formula  case  functional  remark  energy of the heaped or upright form less the flat-lying form [eV]
a 3-atom In cluster on bare monoclinic HfO2(-111)  unreacted with the surface  DFT (PBEsol)  the same calculation in r2SCAN+rVV10 missed its lab check; the heaped form may be barely stable, or a saddle  0.55
a 4-atom Mn cluster on bare GaN(10-10)  unreacted with the surface  rev-vdW-DF2  the same calculation in r2SCAN+rVV10 missed its lab check; a much lower form may have been missed; the flat form isn't level  0.92